When N at the Mo Σ3 (112) symmetric tilt GB with [11̄0] tilt axis (bcc) (one solute atom per 0.73 nm²) is calculated with DFT (r2SCAN) (remark: not checked against measurements), the E_seg^FS (interstitial site in bulk Mo → most stable site on either fracture surface, negative = bound) is -2.08 eV.